| Crystal | Symmetry | Case | Functional | Remark | Result |
|---|---|---|---|---|---|
| ScAlN2 | P4/mmm | (110) surface, 6.4 Å film | PBEsol | - | avg. NN distance rNN 2.063 Å; geometric slab thickness excluding atomic radii 4.386 Å; minimum atomic pair distance r_min 1.952 Å |
| K2PbSiTe4 | C2/m, No. 12 | (010) facet, 10.5 Å film | PBE | - | D(E) averaged from about 0.2 eV below to about 0.2 eV above EF 0.355 states/eV per atom |
| Al3Ga3As4Sb2 | Cm, No. 8 | - | HSE06@PBE | - | calculated lowest direct bandgap 1.341 eV |
| CoPd | R-3m, No. 166 | (10-10) facet, 3.8 Å film | PBEsol | - | work function 4.83 eV |
| hafnium titanate (HfTiO4) | I-4m2, No. 119 | (100) facet, 3.9 Å film | PBEsol | - | IP 7.22 eV |
| B2Al3P4As | R3m | neutral P vacancy (site 3 of 4), 40-atom cell | LDA | doubtful: the moment doesn't fit the electron count, so bands are partly filled on this k-mesh | calculated energy gap between occupied and unoccupied states 0.000 eV |
| Ta3W5 | Pmmm | - | PET-OMat-S (machine-learned potential) | - | formation enthalpy -0.08 eV atom⁻¹ |
| Pd5InAs | P4/mmm, No. 123 | Co_Pd (12-fold site), 1 in 20 | PBEsol | - | unit cell dimension a 3.980 Å; c-axis lattice parameter 6.945 Å; average distance from the dopant site to its 12 nearest neighbors 2.791 Å; volume change per atom -0.696 % |
| Zr2Ti2VN5 | Imm2, No. 44 | - | PET-OMat-S (machine-learned potential) | - | incompressibility 241 GPa |
| Si6GeC2Sn3 | Cm | - | PBEsol | doubtful: the cell and its end members may not have kept one structure | mixing energy relative to Si2GeSn and Si2CSn in the Cm structure 88.08 meV atom⁻¹ |
| A15 Mo3Ga | Pm-3n, No. 223 | Zn_Ga, 1 in 8 | PBEsol | - | unit cell dimension a 4.912 Å; average distance from the dopant site to its 12 nearest neighbors 2.740 Å; volume change per atom -0.139 % |
| HfW | Cmmm, No. 65 | (100) facet, 10.0 Å film | r2SCAN | - | work function 3.68 eV |
| AlInGa6N8 | Cm, No. 8 | - | MS2 | doubtful: it includes the strain energy of another functional's geometry | formation enthalpy -0.48 eV atom⁻¹ |
| TiSiC2 | P3m1 | (11-20) surface, 4.9 Å film | HSE06 | - | calculated lowest direct bandgap 1.294 eV |
| InGaAl2O6 | R3, No. 146 | - | r²SCAN+D4 | doubtful | directionally averaged hole effective mass (harmonic mean) 1.874 m₀ |
| SnSi3O8 | Immm, No. 71 | Al_Si (6-fold site), 1 in 12 | PBE | - | unit cell dimension a 5.700 Å; unit cell dimension b 6.146 Å; c-axis lattice parameter 6.355 Å; average distance from the dopant site to its 6 nearest neighbors 1.918 Å; volume change per atom 1.197 % |
| ScInAl2S6 | R3, No. 146 | Ga_Al (site 1 of 2), 1 in 8 | r2SCAN | - | calculated largest Eg near the Fermi energy 2.174 eV; calculated energy gap between occupied and unoccupied states 2.174 eV |
| CsRbAu2Se2 | - | slab model of the (010) surface, about 11 Å thick (on the ordered crystal's own axes) | PBEsol | - | electron affinity χ 2.61 eV |
| Cd4S3Te | Pmm2, No. 25 | - | WC | - | average volume per atom 27.0 A^3/atom |
| Ge2SeTe | P3m1, No. 156 | V_Ge^× (site 6 of 6), 36-atom cell, from the pure elements | r2SCAN | - | E_f 0.53 eV |
| GeSi3O8 | Immm, No. 71 | V_O^× (site 2 of 3), 36-atom cell | PBE | - | average outward relaxation of the first-neighbor shell around the defect -0.014 Å; displacement d_max of the most displaced host atom 0.110 Å |
| W3MoSi8 | Cmmm | (010) surface, 7.9 Å film | r2SCAN | - | work function 4.62 eV |
| InGaO3 | P6_3/mmc, No. 194 | Sn_Ga, 1 in 6 | PBE+D3 | doubtful: it includes the strain energy of another functional's geometry | ΔE_sub 1.80 eV |
| BeBr2 | Ibam | neutral F interstitial, 30-atom cell | r²SCAN+D3(BJ) | - | displacement d_max of the most displaced host atom 0.954 Å |